Computed values

GGA-PBEsol gives tetragonal Nb1 Rb2 Se8 Ta1 Tl4 [No. 111] a strong optical absorption onset E_onset at 10 μm⁻¹ of 2.377 eV, a reflectivity R(λ = 589 nm) of 31.54 %, a refractive index at a wavelength of 589 nm of 3.561, an extinction coefficient at 589 nm of 0.068, a refractive index at a wavelength of 193 nm of 1.290 and an extinction coefficient at 193 nm of 1.772.
HISS+SOC gives the (001) face of monoclinic Cr1 La2 O6 [No. 15] (8.0 Å film) (remark: doubtful: it includes the strain energy of another functional's geometry) a surface energy γ of 0.68 J/m².
N12 predicts that As at the Po position in tetragonal Hg2 Po1 Te1 [No. 123] (1 in 8) has a density of states N(E) averaged over approximately EF ± 0.4 eV of 0.601 states/eV per atom.
MS0 predicts that tetragonal Ca1 Ge2 Rh2 Sr1 [No. 99] has a density of states N(E) averaged over approximately EF ± 0.4 eV of 0.521 states/eV per atom.
GGA-PBEsol gives Cu substituting for Pt in PtPd3 [P-6m2] (1 in 9) a density of states N(E) averaged over approximately EF ± 0.4 eV of 1.655 states/eV per atom.
r²SCAN predicts that the (11-20) face of rhombohedral KLaS₂ (potassium lanthanum sulfide) [No. 166] (12.7 Å film) has an E_vac − E_CBM of 1.85 eV.
r2SCAN+D3(BJ) gives a freestanding sheet of tetragonal Nb5 Se2 [No. 139] (1 layer) a density of states N(E) averaged over approximately EF ± 0.2 eV of 0.724 states/eV per atom.
r²SCAN gives tetragonal Ca1 S1 Se1 Sn1 [No. 119] a calculated bandgap of 0.00 eV.
GGA-PBEsol predicts that the (10-10) surface of beta-Nb2C [P-31m] (6.2 Å film) has a vacuum work function of 3.68 eV.
PBEsol+DMFT gives Ti at the Mg position in tetragonal MgC₂ (magnesium acetylide) [No. 136] (1 in 16) a largest screened d-shell local moment in the paramagnetic phase of 1.599 Bohr magnetons and a maximum short-time (τ = 0) d-shell moment of 1.943 Bohr magnetons.
SCAN gives 2H-niobium disulphide [No. 194] a density of states N(E) averaged over approximately EF ± 0.4 eV of 0.690 states/eV per atom.
r²SCAN predicts that the (110) face of orthorhombic Cu2 O3 Si1 [No. 36] (14.0 Å film) has an E_vac − E_CBM of 4.73 eV.
r²SCAN predicts that a neutral vacant Te site (site 1 of 3) in triclinic Sb1 Sc5 Te5 [No. 2] (33-atom cell) has an average nearest-neighbor outward relaxation at the defect site of 0.347 Å and a largest displacement of a host atom of 0.363 Å.
r²SCAN gives Cd at the Al position (site 3 of 3) in monoclinic Al5 In1 Sc6 [No. 12] (1 in 10) an energy of substitution of 0.27 eV.
HSE06 gives Cd substituting for Mg (site 2 of 2) in Mg2Zn5S7 [R3m] (1 in 6) (remark: doubtful: it includes the strain energy of another functional's geometry) an energy of substitution of 1.64 eV.
HSE06 gives neutral N at an interstitial site in cubic Co4 Ir1 Nb1 [No. 216] (24-atom cell) (remark: doubtful: the cells may be in different spin or electronic states, so their differences needn't come from the stated change) a density of states N(E) averaged over approximately EF ± 0.4 eV of 0.270 states/eV per atom, a DOS spin polarization near EF of -21.88 % and a total spin moment ms of the cell of 30.86 Bohr magnetons.